{"formula": "silicon at the Σ5 [001](210) symmetrical tilt grain boundary in fcc iridium", "case": "Ir-site substitution, solute areal density 1.21 nm⁻²", "xc": "r2SCAN", "d_min(Si-Ir) [Å]": 2.33, "Bader charge on the silicon solute [e]": 1.39, "increase in normal expansion over the pure, solute-free grain boundary [Å]": -0.05}